First-principles data

At the r2SCAN+U with independent particles and r2SCAN+U's gap, where absorption reaches 1 per μm level, orthorhombic V2HfO6 (Pbcn, #60) shows a photon energy at α = 1 × 10⁴ cm⁻¹ of 0.98 eV.
According to r2SCAN+U with independent particles and r2SCAN+U's gap, where absorption reaches 1 per μm, alpha-manganese molybdate (C2/m, #12) has a photon energy at α = 1 × 10⁴ cm⁻¹ of 2.80 eV.
At the r2SCAN with independent particles and HSE06's gap, where absorption reaches 1 per μm level, wurtzite magnesium selenide shows a photon energy at α = 1 × 10⁴ cm⁻¹ of 3.76 eV.
According to r2SCAN+rVV10 with independent particles and HSE06's gap, where absorption reaches 1 per μm, Rb2AgRhCl6 (P-3m1) (remark: by direct transitions alone, 0.25 eV above the indirect gap) has a photon energy at α = 1 × 10⁴ cm⁻¹ of 3.02 eV.
At the r2SCAN with independent particles and HSE06's gap, where absorption reaches 1 per μm level, rhombohedral YScB2O6 (R-3, #148) shows a photon energy at α = 1 × 10⁴ cm⁻¹ of 6.67 eV.
According to r2SCAN with independent particles and HSE06's gap, where absorption reaches 1 per μm, tetragonal Be4CdTe5 (I-4, #82) (gap: HSE06, wavelength: 589, thickness: 500) (remark: by direct transitions alone, 0.63 eV above the indirect gap) has a photon energy at α = 1 × 10⁴ cm⁻¹ of 3.43 eV.
At the r2SCAN with independent particles and HSE06's gap, where absorption reaches 1 per μm level, monoclinic Be5Te3Se2 (C2, #5) (remark: by direct transitions alone, 1.20 eV above the indirect gap) shows a photon energy at α = 1 × 10⁴ cm⁻¹ of 4.04 eV.
According to r2SCAN+rVV10 with independent particles and HSE06's gap, where absorption reaches 1 per μm, orthorhombic distrontium silicide (Pnma, #62) has a photon energy at α = 1 × 10⁴ cm⁻¹ of 0.82 eV.
According to r2SCAN with independent particles and HSE06's gap, where absorption reaches 1 per μm, huntite-type yttrium gallium borate (remark: by direct transitions alone, 0.34 eV above the indirect gap) has a photon energy at α = 1 × 10⁴ cm⁻¹ of 7.08 eV.
At the r2SCAN+U with independent particles and r2SCAN+U's gap, where absorption reaches 1 per μm level, triclinic Ti3Fe7O15 (P-1, #2) (gap: own, wavelength: 589, thickness: 50) (remark: by direct transitions alone, 0.08 eV above the indirect gap) shows a photon energy at α = 1 × 10⁴ cm⁻¹ of 1.47 eV.
At the r2SCAN with independent particles and HSE06's gap, where absorption reaches 1 per μm level, monoclinic copper germanium sulfide (Cc, #9) shows a photon energy at α = 1 × 10⁴ cm⁻¹ of 1.24 eV.
According to r2SCAN with independent particles and r2SCAN0's gap, where absorption reaches 1 per μm, trigonal K3ScB2O6 (P-3m1, #164) (gap: own, wavelength: 589, thickness: 500) (remark: 1.24 eV above the gap) has a photon energy at α = 1 × 10⁴ cm⁻¹ of 6.75 eV.
At the r2SCAN with independent particles and HSE06's gap, where absorption reaches 1 per μm level, Y2Ti2O5S2 (I4/mmm) (remark: 0.84 eV above the gap) shows a photon energy at α = 1 × 10⁴ cm⁻¹ of 2.80 eV.
According to r2SCAN with independent particles and HSE06's gap, where absorption reaches 1 per μm, tetragonal ZnBa2Ge2O7 (P-421m, #113) (gap: HSE06, wavelength: 589, thickness: 500) (remark: by direct transitions alone, 0.16 eV above the indirect gap) has a photon energy at α = 1 × 10⁴ cm⁻¹ of 5.22 eV.
At the r2SCAN with independent particles and HSE06's gap, where absorption reaches 1 per μm level, monoclinic bismuth oxide (remark: by direct transitions alone, 0.15 eV above the indirect gap) shows a photon energy at α = 1 × 10⁴ cm⁻¹ of 3.72 eV.
At the r2SCAN+rVV10 with independent particles and HSE06's gap, where absorption reaches 1 per μm level, Co3(C2O4)(SeO3)2 (C2/m) (gap: HSE06, wavelength: 193, thickness: 500) (remark: by direct transitions alone, 0.07 eV above the indirect gap) shows a photon energy at α = 1 × 10⁴ cm⁻¹ of 3.38 eV.